Calculated properties

When the gas-phase silylation Ru(C2H5)Cp(CO)2 + SiHCl3 → Ru(SiCl3)Cp(CO)2 + C2H6 is calculated with transition-state theory with Eckart tunneling on PW6B95-D3(BJ)//ωB97X-D3(BJ) (remark: not checked against measurements; part of the path wasn't followed, so the barrier may be higher), the log10 rate constant (cm3 molecule-1 s-1, 100 °C, high-P limit) is -36.5, the log10 rate constant (cm3 molecule-1 s-1, 200 °C, high-P limit) is -32.0, the log10 rate constant (cm3 molecule-1 s-1, 300 °C, high-P limit) is -29.1 and the log10 rate constant (cm3 molecule-1 s-1, 400 °C, high-P limit) is -27.0.
We ran transition-state theory with Eckart tunneling on PBE0-D3(BJ)//ωB97X-D3(BJ) on the gas-phase reaction Hf(N(CH3)2)4 + SiH3NHSiH3 → Hf(N(SiH3)2)(N(CH3)2)3 + HN(CH3)2 (second reactant: a molecular model of an imide bridge; surface modeled: silicon nitride) (remark: not checked against measurements; overstated, as the saddle lies below the reactants) and found that its log10 rate constant (cm3 molecule-1 s-1, 100 °C, high-P limit) is -15.1, its log10 rate constant (cm3 molecule-1 s-1, 200 °C, high-P limit) is -15.3, its log10 rate constant (cm3 molecule-1 s-1, 300 °C, high-P limit) is -15.4 and its log10 rate constant (cm3 molecule-1 s-1, 400 °C, high-P limit) is -15.5.
When the oxidative addition Rh(CH2CHCH2)(CO)2(g) + H2O(g) → RhH(CH2CHCH2)(OH)(CO)2(g) is calculated with transition-state theory with Eckart tunneling on CCSD(T)//ωB97X-D3(BJ) (remark: the same calculation in ωB97M-V missed its lab check on rates; may be far slower at low pressure; its basis overbinds saddles with such heavy atoms, so the barrier is probably too low), the log10 rate constant (cm3 molecule-1 s-1, 100 °C, high-P limit) is -37.6, the log10 rate constant (cm3 molecule-1 s-1, 200 °C, high-P limit) is -32.5, the log10 rate constant (cm3 molecule-1 s-1, 300 °C, high-P limit) is -29.1 and the log10 rate constant (cm3 molecule-1 s-1, 400 °C, high-P limit) is -26.7.
We ran transition-state theory with Eckart tunneling on ωB97M-V//ωB97X-D3(BJ) on the ligand redistribution TiF4(g) + Zn(C2H5)2(g) → Ti(C2H5)F3(g) + Zn(C2H5)F(g) (remark: not checked against measurements) and found that its log10 rate constant (cm3 molecule-1 s-1, 100 °C, high-P limit) is -17.9, its log10 rate constant (cm3 molecule-1 s-1, 200 °C, high-P limit) is -17.2, its log10 rate constant (cm3 molecule-1 s-1, 300 °C, high-P limit) is -16.8 and its log10 rate constant (cm3 molecule-1 s-1, 400 °C, high-P limit) is -16.5.